| crystal | functional | remark | thermodynamic threshold (T = 0 K) [eV] |
|---|---|---|---|
| gas-phase electron-impact dissociative ionization SnH₂(PH₃) + e⁻ → H⁺ + SnH(PH₃) + 2e⁻ | PBE0-D3(BJ)//ωB97X-D3(BJ) | not checked against measurements | 16.20 |